First-principles data

Rb2SeBr6 (Fm-3m), on the lattice of Rb2SeCl6
functional: r2SCAN meta-GGA
average electron effective mass: 0.27 m_e

barium magnesium copper arsenide Ba3Mg2Cu2As4 (P-3m1, no. 164)
functional: optB88-vdW
formation energy from the elements: -0.9 eV per atom

Ni-Au compound NiAu2 (C2/m, no. 12)
functional: DFT (PBEsol)
formation energy from the elements: 0.1 eV per atom

Zr-Co-Ni compound Zr2CoNi (Amm2, no. 38), uniaxial strain ∥ [001]: -1%
functional: vdW-DF-C09
density of states within about 0.2 eV of the Fermi energy: 0.851 states/eV per atom
⟨vF⟩: 3.028 10⁵ m/s

SiH3Cl (Cmc21, no. 36)
functional: HSE12
calculated band gap Eg: 7.3 eV

Fe (Fm-3m, no. 225), uniaxial strain ∥ [111]: +0.5%
functional: PBEsol+DMFT
calculated band gap Eg: 0.0 eV
lab value: unstrained Fe (phase not stated): band gap = 0 eV (a metal, no gap)

nickel iron selenide NiFe2Se4 (C2/m, no. 12), (001) plane strained biaxially by -2.25%, remaining dimensions unchanged
functional: DFT (PBEsol)
total magnetic moment per atom: 0.2 μB/atom

potassium gallium sulfide KGaS2 (I-42d, no. 122)
functional: PET-OMAD-S (machine-learned potential)
lowest q = 0 optical phonon frequency ν_opt (minus sign if imaginary): 62.42 cm^-1